First-principles data

With r2SCAN+rVV10, we obtain for AuGaSe2 [P42/m] (at 300 K) a v<sub>median</sub> of heat carriers along the axis of smallest κ of 0.73 km s⁻¹ and a median lifetime of phonons carrying heat along the worst-conducting direction of 17 ps. Calculations on ZrCu<sub>2</sub>Sr<sub>2</sub>Se<sub>5</sub> [C2/m] (absolute temperature 300 K) with r²SCAN yield a v<sub>median</sub> of heat carriers along the axis of smallest κ of 1.3 km s⁻¹ and a median lifetime of phonons carrying heat along the worst-conducting direction of 9.4 ps.